{"formula": "Ga2AlAsTe3", "sg": "Cm", "xc": "r2SCAN+SOC", "heat of formation [eV/atom]": -0.4}
{"formula": "RbLiZnS2", "sg": "I-4m2", "xc": "PBEsol", "heat of formation [eV/atom]": -1.2}